Computed values

[optB88-vdW//rev-vdW-DF2] elementary step NH* → H* + N* on the Si-terminated (011) facet of PtSi (indexed in the cell with b < a < c) (remark: not checked against measurements; the surface itself rearranges): reaction energy (each species adsorbed separately) = 0.62 eV
[DFT (r2SCAN)] Ge-I, H–H defect pair (H_i–H_i), at the measured lattice, charge 0, Cs symmetry, local vibrational mode: the 4th highest of 4, mainly a rattling of the whole H2 molecule (remark: the cell may be too small): share of the mode's kinetic energy (on the other of the defect's two H) = 0.50, share of the mode's kinetic energy (on one of the defect's two H) = 0.49, angle of the motion from a ⟨100⟩ direction (for the other of the defect's two H) = 8 degrees
[PBEsol on HSE06 geometries] α-quartz SiO2 [P3221], Ge on Si's site next to interstitial F, charge 0, spin 1/2, about C1 symmetry, nucleus: O with 2 Si at 1.60 to 1.63 Å, 2.45 Å from the atom with the most spin (remark: HSE06, which gave the structure, may spread the hole too far): isotropic ¹⁷O hyperfine coupling a = 0.63 MHz, axial ¹⁷O hyperfine coupling b (A∥ = a + 2b) = -9.94 MHz, quadrupole coupling eQVzz/h of ¹⁷O = -4.52 MHz, net spin on the atom (in its Voronoi cell) = 0.057 electrons
[r²SCAN+rVV10] clean Mo(110), reaction SiH3(NiPr2) → SiH3* + NiPr2* (dissociative adsorption), cell cross-section 1.12 nm² parallel to the surface: Bader charge of the reacting Si atom at the transition state = 1.32 e, Bader charge of the reacting N atom at the transition state = -1.12 e